r2SCAN predicts that substitutional Al_N in the a-HfO2-based stack between TiN(111) electrodes, O excess 5.2 nm⁻² (outermost electrode layer at interface 1, site coordinated by 6 Ti, 8.6×10¹³ cm⁻²) (remark: one site in one model; the defect moves or rebonds away from this site) has a d(Al–N), shortest bond of the Al atom of 1.94 Å and an atoms-in-molecules (AIM) net charge on the aluminum atom of 0.84 e.